Calculated properties

crystal & symmetry & case & theory & remark & surface energy [J/m2] \\
\hline
MnCo2Al4 & P4/mmm, tetragonal & (312) slab & DFT (r2SCAN) & - & 2.0 \\
Hf7SiO16 & P1, triclinic & (011) slab & DFT (r2SCAN) & - & 1.3 \\
Ag2CdGeTe2Se2 & C2 & (100) surface & DFT (r2SCAN) & may be polar & 0.7 \\
SrTe2 & I4/mcm & (112) surface & DFT (r2SCAN) & - & 0.4 \\
CaIr2Al10 & Cmcm, orthorhombic & (100) slab & DFT (r2SCAN) & - & 1.1 \\
NaBaNb2O6 & P4/mmm, tetragonal & (101) slab & DFT (r2SCAN) & - & 1.2 \\
Pd2In & Pnma, orthorhombic & (001) slab & DFT (r2SCAN) & - & 1.3 \\
Cu2GeTeS2 & Imm2, orthorhombic & (101) slab & r2SCAN+rVV10 & may be polar & 0.5 \\